DFT-PBE run on LaNi2P2 [I4/mmm], (100) surface, 4.0 Å film finished: surface energy = 1.23 J/m²
DFT-r2SCAN run on tetragonal ZrSi5N8 [I-4], neutral nitrogen-site vacancy (next to 3 Si), supercell size: 28 atoms, reference: pure elements finished: formation energy = 5.22 eV
DFT-r2SCAN run on TaSiAs [P4/nmm], (100) surface, 10.4 Å film finished: work function = 4.50 eV
DFT-PBE run on InGaScAlO6 [Cm] (remark: doubtful: it includes the strain energy of another functional's geometry) finished: energy of mixing from InGaAl2O6 and InGaSc2O6 in the Cm structure = -41.48 meV/atom
r²SCAN+rVV10 run on rhombohedral Ga5AlAs6 [R3], neutral arsenic-on-gallium antisite (site 3 of 3), supercell size: 48 atoms, reference: pure elements (remark: doubtful: it includes the strain energy of another functional's geometry) finished: formation energy = 2.14 eV
DFT-PBEsol run on triclinic In2GaAlAs2P2 [P1] finished: lattice constant a = 4.081 Å, lattice constant b = 7.076 Å, lattice constant c = 14.12 Å
HSE06@PBE run on Na3As-type sodium phosphide (0001), d_slab = 17.5 Å (remark: doubtful: the k-mesh, or the interpolation on it, may be too coarse) finished: electron affinity = 1.99 eV
DFT-PBE run on rhombohedral Ga2PSb [R3m], neutral gallium-on-phosphorus antisite, calculated in a cell of 28 atoms finished: density of states within about 0.4 eV of the Fermi level = 0.215 states/eV per atom